Computed values

C2H8ClN5O (P-1, #2) by SCAN0 => calculated band gap 6.74 eV
Nb2CSb MAX phase (P63/mmc) by rev-vdW-DF2 => calculated band gap 0.00 eV
Al3Ni2CoRu2 (R3m, #160), under uniaxial strain of +3% in the [1-100] direction, other dimensions fixed by PET-OMat-S (machine-learned potential) => energy relative to the unstrained cell 10.12 meV/atom, uniaxial stress, positive in tension 8.262 GPa
In2Lu (P6/mmm, #191) by SevenNet-l3i5 (machine-learned potential) => elastic Debye temperature 110.1 K
C20H28Br2O4 (P21/c, #14) by HSE06+D3(BJ) (remark: doubtful: the cell isn't fully relaxed) => formation energy -0.25 eV/atom
ZrReSe4 (Cmmm, #65) by r2SCAN => density 6.835 g/cm³, mean distance to the nearest neighbour 2.535 Å, lattice constant a 8.785 Å, lattice constant b 8.816 Å, lattice constant c 3.723 Å, mean distance from the Zr site to its 6 nearest neighbours 2.662 Å
CoTi4Se8 (C2/m, #12) by r2SCAN => calculated band gap 0.00 eV
PbRhS (P21/c, #14) by PET-MAD-S 1.6 (machine-learned potential) => shear modulus (Hill average) 50.64 GPa, Young's modulus (Hill average) 129.9 GPa, Poisson's ratio (Hill average) 0.283, longitudinal speed of sound in a polycrystal 4.203 km/s, transverse speed of sound in a polycrystal 2.312 km/s, elastic Debye temperature 282.7 K
MoSrS4 (I41/amd, #141), (001)-plane biaxial strain: +4.5% by PBEsol => calculated band gap 1.05 eV
Sn6AuCu3 (R-3m, #166), -2% axial strain in the [0001] direction by r2SCAN => volume 21.4 Å³/atom
Co5Nb3Ti2 (P4/mmm, #123), at the lattice parameters of Ti2Nb3Ru5 by r2SCAN => bulk modulus 128 GPa
PuAl2 (Cmmm) by optB86b-vdW (remark: doubtful: it includes the strain energy of another functional's geometry) => formation energy -0.44 eV/atom; vs measured: PuAl2 (Fd-3m): formation enthalpy = -140 kJ/mol